We ran r2SCAN on C4 Mg1 Na2 in P-4m2, #115 and found that its mean atomic volume is 20.8 Å^3/atom. We ran r2SCAN on Al2IrO6 in P42/mnm and found that its crystallographic density D_x is 6.67 g/cm³, its E_coh per atom is 5.62 eV atom⁻¹ and its Fermi-level density of states is 0.126 per eV per atom. We ran r2SCAN on Ni1 P1 Ta4 in I422, #97 and found that its crystallographic density D_x is 14.62 g/cm³, its E_coh per atom is 7.27 eV atom⁻¹ and its Fermi-level density of states is 0.503 per eV per atom. When Cs2 H1 Ni1 O5 P1 in Cc, #9 is calculated with r2SCAN (remark: the magnetic order is undecided), the net magnetic moment μ is 0.20 μB/atom. We ran r2SCAN on Zr2WNi9 in P-4m2 and found that its net magnetic moment μ is 0.25 μB/atom. We ran PBE on Co3InSnS2 in R-3m and found that its crystallographic density D_x is 7.10 g/cm³, its decomposition energy (negative if stable) is 20 meV per atom, its E_coh per atom is 4.15 eV atom⁻¹ and its Fermi-level density of states is 0.213 per eV per atom. We ran HSE06 on IrTeCl in P3m1 and found that its theoretical smallest direct gap is 2.51 eV. When Fe3SiO5 in P-31m is calculated with r²SCAN+U, the net magnetic moment μ is 0.00 μB/atom. We ran HSE06 on Bi2 Mg2 Sr1 in P-3m1, #164 and found that its theoretical smallest direct gap is 1.13 eV. When Ag1 Cl4 Cs2 in P4/mmm, #123 is calculated with HSE06, the theoretical band gap E_g is 1.73 eV. When Ag2 F6 Mn1 Pd1 in P4/mmm, #123 is calculated with r²SCAN+U, the crystallographic density D_x is 5.64 g/cm³ and the decomposition energy (negative if stable) is 128 meV per atom. When Cs3TlPoS in P-1 is calculated with optB86b-vdW, the mean atomic volume is 42.9 Å^3/atom. When Ba2 Bi2 O2 Te3 in C2/m, #12 is calculated with r²SCAN+rVV10, the crystallographic density D_x is 6.82 g/cm³, the decomposition energy (negative if stable) is -67 meV per atom and the E_coh per atom is 4.11 eV atom⁻¹. When Au1 K1 Se2 in Pmmm, #47 is calculated with r2SCAN, the theoretical band gap E_g is 0.12 eV. We ran r2SCAN on Au4 Gd3 Ge4 in Immm, #71 and found that its formation energy is -0.71 eV atom⁻¹. When cristobalite-type BPO4 is calculated with PBE, the crystallographic density D_x is 2.66 g/cm³ and the E_coh per atom is 5.98 eV atom⁻¹. In the lab, it shows a density of 2.81 g/cm³. When S1 Se1 Zr1 in P-3m1, #164 is calculated with r²SCAN+rVV10, the mean atomic volume is 24.2 Å^3/atom. We ran r2SCAN on a Mg1 Sc1 Tl1(151) slab in Cmmm, #65 and found that its WF is 3.70 eV. We ran r2SCAN on Ca2 N2 Y1 in P-3m1, #164 (wavelength: 633, thickness: 10) and found that its smallest principal plasma frequency ħω_p is 0.40 eV, its transparency bandwidth above the lowest plasmon energy is 0.74 eV, its reflectance (633 nm) is 20 %, its plasmonic quality factor −ε_1/ε_2 at 633 nm is 0.00, its perceptual lightness L* is 56 and its a* is -5. When As1 Rb3 in P63/mmc, #194 is calculated with HSE06, the theoretical smallest direct gap is 0.56 eV. We ran r²SCANh on Hg1 O4 S1 in C2/c, #15 and found that its theoretical smallest direct gap is 3.86 eV, its crystallographic density D_x is 5.45 g/cm³ and its decomposition energy (negative if stable) is 46 meV per atom. When Hg1 O4 S1 (Pmn21) is measured, the density is 6.47 g/cm³. We ran r2SCAN on Ba1 C2 Mn1 O6 in R-3m, #166 and found that its net magnetic moment μ is 0.00 μB/atom. We ran PBE on B3 Be1 Pr2 Si2 in Cmmm, #65 and found that its shear modulus is 91 GPa and its Young's modulus of elasticity is 216 GPa. When Bi2 O3 in C2/c, #15 is calculated with PBE, the theoretical band gap E_g is 1.97 eV. Experiment gives Bi2 O3 (phase not stated) a band gap of 2.8 eV (n-type).